Computed values

Task: estimate the r2SCAN result for orthorhombic GdThTe6 (Amm2).
Answer: shear modulus 18 GPa and Young's modulus 47 GPa

Task: estimate the r2SCAN result for tetragonal La2Ni4Ge3As (P4mm).
Answer: shear modulus 47 GPa and Young's modulus 125 GPa

Task: estimate the r2SCAN+rVV10 result for trigonal SrCo2F6 (P-31m).
Answer: shear modulus 24 GPa and Young's modulus 65 GPa

Task: estimate the r2SCAN result for monoclinic Y2Fe14Ga3C2 (C2/m).
Answer: shear modulus 70 GPa and Young's modulus 178 GPa

Q: What does r2SCAN give for NaHf2N3 (P-3m1)?
A: The shear modulus is 95 GPa and the Young's modulus is 234 GPa.

Q: What does r2SCAN give for tetragonal LuScIr2 (P4/mmm)?
A: The shear modulus is 61 GPa and the Young's modulus is 164 GPa.

Q: What does r2SCAN+rVV10 give for triclinic Tl3GeTe3 (P-1)?
A: The shear modulus is 8 GPa and the Young's modulus is 20 GPa.

Q: What does PBEsol give for monoclinic Ti4C3 (C2/m)?
A: The shear modulus is 135 GPa and the Young's modulus is 333 GPa.

Task: estimate the r2SCAN result for tetragonal ZrZnGa2 (P4/mmm).
Answer: shear modulus 74 GPa and Young's modulus 182 GPa

Task: estimate the r2SCAN+rVV10 result for Y3HfSb5 (P63/mcm).
Answer: shear modulus 36 GPa and Young's modulus 93 GPa

Q: What does r2SCAN+U give for triclinic Y24Cu7CrO48 (P-1)?
A: The shear modulus is 68 GPa and the Young's modulus is 177 GPa.

Q: What does r2SCAN give for triclinic ordered Hf0.9375Zr0.0625O2 (P1)?
A: The shear modulus is 103 GPa and the Young's modulus is 264 GPa.